Simulation summary

homogeneous gas reaction in which MoF$_{6}$ and In(CH$_{3}$)$_{3}$ swap ligands to yield Mo(CH$_{3}$)F$_{5}$ and In(CH$_{3}$)$_{2}$F by ωB97X-D3(BJ) -> Mo-C distance (new bond in the first product) 2.11 Å, Mo-C Mayer bond order (new bond in the first product) 1.10, Hirshfeld charge on the Mo in the first product 1.07 e, In-F distance (new bond in the second product) 1.98 Å, In-F Mayer bond order (new bond in the second product) 0.78, Hirshfeld charge on the In in the second product 0.68 e
amorphous gallium zinc oxide with an atomic Ga:Zn ratio of 5:1, O atom (bonded to 2 Ga and 1 Zn; 3.94 Å from the defect) at interstitial H (charge +1; as a hydroxyl; nearest metals Ga at 2.4 Å, Ga at 2.4 Å, Ga at 2.6 Å, Zn at 2.7 Å and Zn at 3.1 Å) by r2SCAN (remark: such values missed their lab check; a learned potential made the glass; the sign means little, as η is near 1) -> quadrupole coupling C_Q of ¹⁷O -3.83 MHz, field-gradient asymmetry η 0.95
SiH$_{4}$ adsorbed on the CH$_{2}$CHCH$_{2}$-precovered (3.4 nm⁻²), Co/Si-terminated CoSi(100) surface, simulation cell of 1.17 nm² in the surface plane by RPBE//rev-vdW-DF2 (remark: the same calculation in rev-vdW-DF2 missed its lab check on clean surfaces; the layer rearranges into a higher form than its reference, and a lower one may exist; it may split as it lands) -> adsorption energy (negative if bound) 0.23 eV, change in adsorption energy from the clean surface (positive if weaker) 0.74 eV
pristine W(110) surface, reaction WCl5 → WCl4* + Cl* (dissociative adsorption), 1.13 nm² slab cell by transition-state theory on rev-vdW-DF2//r2SCAN+rVV10 (remark: r2SCAN+rVV10 missed its lab check on barriers; a barrierless path may exist; a lower path may exist) -> log10 of the rate constant of crossing the barrier in s⁻¹ (from the adsorbed state, 100 °C) 7.6, log10 of the rate constant of crossing the barrier in s⁻¹ (from the adsorbed state, 200 °C) 8.6, log10 of the rate constant of crossing the barrier in s⁻¹ (from the adsorbed state, 300 °C) 9.3, log10 of the rate constant of crossing the barrier in s⁻¹ (from the adsorbed state, 400 °C) 9.8
the reaction Rh(MeCp)(chd)* → Rh(cyclo[C(CH2)CHCHCHCH])(chd)* + H* on Rh(111) precovered with 1.3 (MeCp) per nm², 1.57 nm² cell, chd: 1,3-cyclohexadiene by rev-vdW-DF2 -> C-H distance in the transition state (breaking bond) 1.44 Å, magnitude of the transition state's imaginary frequency (rigid slab) 842 cm-1, net Bader charge on the adsorbate in the transition state 0.01 e, zero-point correction to the forward barrier -0.16 eV
AlN, Li$_{\mathrm{Al}}$-Be$_{\mathrm{Al}}$, lowest formation energy configuration for each q by r2SCAN (remark: the pair may not be bound; not checked against measurements) -> lowest principal value of the elastic dipole (positive if it expands the crystal) (charge -2, Fermi level at the valence band top) -12.4 eV, middle principal value of the elastic dipole (positive if it expands the crystal) (charge -2, Fermi level at the valence band top) 6.7 eV, highest principal value of the elastic dipole (positive if it expands the crystal) (charge -2, Fermi level at the valence band top) 8.0 eV
α-Al$_{2}$O$_{3}$, Ni$_{\mathrm{i}}$ center, charge +1, spin 1/2, about Ci symmetry, nucleus: Al with 6 O at 1.83 to 2.03 Å, 2.81 Å from the atom with the most spin, mean of 2 alike by HSE06 -> quadrupole coupling eQVzz/h of ²⁷Al 2.01 MHz, field-gradient asymmetry η 0.75, net spin on the atom (in its Voronoi cell) -0.001 electrons
reaction [Sr(C$_{6}$H$_{5}$O$_{7}$)(H$_{2}$O)$_{5}$]⁻(aq) ⇌ [Sr(C$_{6}$H$_{5}$O$_{7}$)(OH)(H$_{2}$O)$_{4}$]²⁻(aq) + H⁺(aq), ligand, in any protonation state: citrate by r2SCAN-D4/SMD//B3LYP-D4 with no outer waters and a literature proton hydration energy (remark: the same calculation in ωB97M-V/SMD missed its lab check; the method's mean absolute error on like measurements is 4.0 log units) -> pKa at 25 °C 17.5
N(CH$_{3}$)$_{2}$* → CH$_{3}$NCH$_{2}$* + H* step on the (001) face of Al/Cu-terminated η2-CuAl, indexed with b < c < a by harmonic transition-state theory on RPBE//rev-vdW-DF2 (remark: the barrier may be too low, as DFT didn't follow the whole path) -> log10 of the forward rate constant in s⁻¹ (200 °C) 5.6, log10 of the forward rate constant in s⁻¹ (300 °C) 6.9, log10 of the forward rate constant in s⁻¹ (400 °C) 7.9, log10 of the backward rate constant in s⁻¹ (300 °C, per site at unit coverages) 8.1
h-BN (space group P63/mmc), C on B's site next to N on B's site, at the measured lattice, charge 0, spin 1/2, about C1 symmetry, nucleus: N with 2 N at 1.40 to 1.41 Å, part of the defect and with the most spin by DD-PBE0 on HSE06 geometries -> isotropic ¹⁴N hyperfine coupling a 43.0 MHz, axial ¹⁴N hyperfine coupling b (A∥ = a + 2b) 41.1 MHz, quadrupole coupling eQVzz/h of ¹⁴N 4.51 MHz, net spin on the atom (in its Voronoi cell) 0.674 electrons
layer of atomically adsorbed P on θ-CuAl$_{2}$(101) terminated by both Al and Cu, simulation cell of 1.41 nm² in the surface plane by rev-vdW-DF2 (remark: the surface itself rearranges; at best metastable in rev-vdW-DF2; may be far too high, as forms that rebuild the surface were set aside) -> work function (14.9 per nm²) 4.99 eV, mean Bader charge per adsorbate (14.9 per nm²) -0.81 e
OsAl (space group No. 221), free-standing wire, 0.96 nm across and running along [111],, Al$_{14}$Os$_{14}$ per period, 28 atoms in total by PBEsol on rescaled r2SCAN geometries (remark: functionals differ widely on its moments) -> largest atomic magnetic moment 0.29 μB, lowest atomic magnetic moment (negative if opposed to the largest) 0.00 μB, net sum of the atomic magnetic moments (per 28-atom cell) 1.30 μB
polar orthorhombic (Pca21) ZrO$_{2}$ with Ca on 3.12% of the cation sites and W on 3.12% of the cation sites, stress-free, Zr$_{30}$CaWO$_{64}$ SQS supercell, one configuration by r2SCAN+rVV10 -> effective coordination number of O 3.3, mean bond length of O 2.135 Å
bare GaSb(110), etch step XeF2(g) → 2 F (each on 1 Ga) + Xe (near the surface, with no covalent bond to it) (XeF2 breaking its Xe-F bond), 1.58 nm² cell by r2SCAN+rVV10 (remark: not checked against measurements; no saddle was found) -> activation barrier (from the start of the path) 0.00 eV
surface step BH$_{2}$OC(CH$_{3}$)(CHC(CH$_{3}$)(O))* → BHOC(CH$_{3}$)(CHC(CH$_{3}$)(O))* + H* on the Ir(211) surface by rev-vdW-DF2 (remark: this method missed its lab check; the path may not begin at the reactant's pose; no saddle, as the path falls straight to the products) -> energy of the proposed path's top relative to the gas-phase reactant -2.57 eV
clean Ge(100)-p(2×2) with buckled dimers, S atom (bonded to H and C, and to Ge of the surface) of intact adsorbed MeSH, coverage 0.78 × 10¹⁴ cm⁻² by r2SCAN ΔSCF on r2SCAN+rVV10 geometries (remark: not checked against measurements; less sure, as electrons probably drifted into a level that the hole pulls down) -> core-level S 2p3/2 binding-energy shift (relative to S bonded to H and C in gaseous MeSH) -0.41 eV, final-state (screening) part of the S 2p3/2 shift (relative to S bonded to H and C in gaseous MeSH) -2.92 eV
HfO2 (space group Pca21), Sr on Hf's site next to a vacancy of O, in its lowest form at each charge by DD-r2SCAN (remark: the supercell may bias an open shell's anisotropy; not checked against measurements) -> slope of the formation energy with tensile biaxial strain in the (001) plane (charge -1, Fermi level at the valence band top) -157 meV/%, slope of the formation energy with tensile strain under uniaxial stress along [100] (charge -1, Fermi level at the valence band top) -37 meV/%
a-InGaZnO (In:Ga:Zn = 3:1:1), O atom (bonded to 2 In and 1 Ga; 2.01 Å from the defect) at interstitial H (charge -1; as a hydroxyl; nearest metals Ga at 2.5 Å, In at 2.6 Å, In at 2.7 Å, Zn at 2.8 Å and In at 2.8 Å) by r2SCAN (remark: such values missed their lab check; a learned potential made the glass; it may ionize in a larger cell; metals trap two of the electrons, and in HSE06 such forms are almost never as stable as charge +1) -> quadrupole coupling C_Q of ¹⁷O 4.31 MHz, field-gradient asymmetry η 0.21
splitting of surface-bound SiH$_{3}$CH$_{3}$ into adsorbed SiH$_{2}$CH$_{3}$ and one hydrogen adatom on the silicon-terminated (10$\bar{1}$2) face of NbSi$_{2}$ precovered with 5.2 iodine atoms per square nanometer, simulation cell of 1.53 nm² in the surface plane by rev-vdW-DF2 (remark: this method missed its lab check on clean surfaces' barriers; the layer rearranges into a higher form than its reference, and a lower one may exist; the surface itself rearranges) -> reverse activation barrier from the separately adsorbed products 0.57 eV
tetragonal SrTiO3 (space group I4/mcm), Zn on Ti's site, charge -1, spin 1/2, about C1 symmetry, nucleus: O with 1 Ti at 1.82 Å, 1 Zn at 2.05 Å and 4 Sr at 2.68 to 2.84 Å, 2.93 Å from the atom with the most spin, mean of 2 alike by HSE06 (remark: this charge is never the stable one; some of the distortion may be the host's own) -> isotropic ¹⁷O hyperfine coupling a -2.83 MHz, axial ¹⁷O hyperfine coupling b (A∥ = a + 2b) -1.87 MHz, quadrupole coupling eQVzz/h of ¹⁷O -1.11 MHz, field-gradient asymmetry η 0.16, net spin on the atom (in its Voronoi cell) 0.009 electrons, net p spin on the atom (in its PAW sphere) 0.009 electrons
amorphous In-Zn oxide (In:Zn = 1:2), mean spectrum of 8 random O atoms, defect-free, quenched sample 5, 1 eV broadening, energy scale calibrated to ZnO's measured peak by r2SCAN with a full core hole (remark: not checked against measurements; a learned potential made the glass) -> peak cross-section of the O K-edge absorption (1st of 2 peaks) 0.87 Mb, peak cross-section of the O K-edge absorption (2nd of 2 peaks) 0.77 Mb
Na_i in amorphous Ta$_{50}$Si$_{20}$N$_{30}$, atom relaxed after insertion at the largest voids, unweighted mean over sites by RPBE on r2SCAN geometries (remark: not checked against measurements; a learned potential made the glass; an estimate, as the glass settled further at some sites) -> solution energy (against bulk Na) 1.40 eV
bare Cu(100), ordered monolayer of the alcohol C18H38O (R-OH → RO* + ½ H2, R = octadecyl), 3.94 molecules per nm², 1 per cell by optB88-vdW on rev-vdW-DF2 geometries (remark: not checked against measurements; noisy by about 0.05 eV) -> work function of the uncoated surface 4.82 eV
Sn_Ga with added H near the a-HfO$_{2}$/a-InGa$_{3}$Zn$_{2}$O$_{8}$ interface, 1.2 angstroms inside the InGa$_{3}$Zn$_{2}$O$_{8}$ (amorphous) from interface 1 by HSE06 (remark: one site in one model; a metastable level; the glass itself may hold the carrier; includes a wider rearrangement of the stack; its depth differs with its charge; this method missed its lab check) -> transition level above valence band of amorphous InGa3Zn2O8 (+1/0) 2.64 eV
rutile GeO$_{2}$, H$_{\mathrm{i}}$-Vac$_{\mathrm{O}}$, charge +1, C2v symmetry, local vibrational mode: the highest of 3 by r2SCAN (remark: the H fills the vacancy) -> isotope shift of the harmonic wavenumber (D in place of the defect's H) -346.7 cm-1, harmonic H/D wavenumber ratio (D in place of the defect's H) 1.363
amorphous In-Ga oxide (In:Ga = 1:1), O atom (bonded to 3 In; 3.28 Å from the defect) at an O vacancy (charge 0; the missing O was bonded to 3 In and 1 Ga; nearest metals Ga at 1.6 Å, In at 2.1 Å, In at 2.3 Å, In at 2.6 Å and In at 3.2 Å) by HSE06 on r2SCAN geometries (remark: such values missed their lab check; a learned potential made the glass; the sign means little, as η is near 1) -> quadrupole coupling C_Q of ¹⁷O -4.71 MHz
Si-O bond cleavage of Si(OH)F$_{2}$-OH by aqueous HF together with HCl, reactants plus 3 explicit H2O, preformed etchant complex conc. 1 M, associative mechanism by B3LYP-D4/C-PCM (remark: this method missed its lab check) -> Gibbs energy rise at 25 °C (between the two points that set ωB97M-V's barrier) 38.2 kJ/mol
amorphous In-Ga oxide (In:Ga = 2:1), O atom (bonded to 3 In and 1 Ga; 3.32 Å from the defect) at an O vacancy holding two H (charge +2; as one H on metal and a hydroxyl; the missing O was bonded to 2 In and 2 Ga; nearest metals Ga at 1.9 Å, In at 2.2 Å, In at 2.3 Å, Ga at 3.3 Å and Ga at 3.5 Å) by LAK on r2SCAN geometries (remark: such values missed their lab check; a learned potential made the glass; the sign means little, as η is near 1) -> quadrupole coupling C_Q of ¹⁷O 1.82 MHz
Ga$_{2}$O$_{3}$ in the amorphous phase, O atom (bonded to 3 Ga; 3.42 Å from the defect) at interstitial H (charge -1; as a hydroxyl; nearest metals Ga at 2.4 Å, Ga at 2.4 Å, Ga at 2.5 Å, Ga at 3.0 Å and Ga at 3.2 Å) by r2SCAN (remark: such values missed their lab check; a learned potential made the glass; metals trap two of the electrons) -> quadrupole coupling C_Q of ¹⁷O 5.03 MHz, field-gradient asymmetry η 0.61
polar orthorhombic (Pca21) ZrO$_{2}$ with Y on 6.25% of the cation sites and Mo on 3.12% of the cation sites, fully relaxed at zero stress, one Zr$_{29}$Y$_{2}$MoO$_{64}$ special quasirandom structure, uniform switching path that exchanges the polar and spacer layers by LDA (remark: the same calculation in r2SCAN+rVV10 missed its lab check; real films switch at far lower fields) -> intrinsic coercive field from the path's steepest slope (forward) 8.4 MV/cm, intrinsic coercive field from the path's steepest slope (backward) 8.5 MV/cm
bixbyite In2O3 (space group Ia-3), Hg on In's site, on the In site with 6 O neighbours at a mean 2.19 Å, net spin 0 μB at charge +1 and 1 μB at charge 0 by DD-r2SCAN (remark: a lower electronic state was found; the host also self-traps holes; such values missed their lab check) -> vertical emission energy if radiative (hole capture at charge 0) 0.34 eV, vertical photoionization energy (hole release from charge +1) 2.32 eV
one Sr atom on free-standing monolayer 1H-MoS2 with O in place of both S atoms of one column, where it lands by r2SCAN+rVV10 (remark: the spin state depends on the k-mesh) -> Hirshfeld moment of Sr 0.00 μB, net spin moment 2 μB